Compound & Symmetry & Theory & Largest atomic magnetic moment [Bohr magnetons] & Saturation magnetization [T] & abs(P(E$_{F}$)) [%] & min(E$_{non}$-FM) − E$_{FM}$ [meV per magnetic atom] \\
\hline
IrUSi & Pnma & r2SCAN+rVV10 & 1.86 & 0.00 & 0.00 & -59 \\